DFT results

Calculations on Sn2Mg5 (Ibam, orthorhombic) with r²SCAN yield a formation energy from the elements of -0.14 eV atom⁻¹.
Calculations on Y3Sc2AlIn2N8 (P2/m) with optB88-vdW (remark: doubtful: it includes the strain energy of another functional's geometry) yield a formation energy from the elements of -1.51 eV atom⁻¹.
With r²SCAN, we obtain for ZrTi2Pd5 (Imm2) a formation energy from the elements of -0.67 eV atom⁻¹.
Calculations on Co6LiZnGa4 (I4/mmm) with r²SCAN+rVV10 yield a formation energy from the elements of -0.06 eV atom⁻¹.